Calculated properties

When ordered Mg0.5Cd0.25Zn0.25S (space group Pmn21, no. 31) (temperature: 300) is calculated with r2SCAN+rVV10, the c-axis lattice thermal conductivity at room temperature from the Boltzmann transport equation with r2SCAN is 7.54 W/(m·K).
We ran AMSET (on r2SCAN's bands) on α-quartz-type GaAsO4 (space group P3121, no. 152) and found that its μe in the photodiode is 49.7 cm2/V·s and its photodiode hole mobility μh is 1.2 cm2/V·s.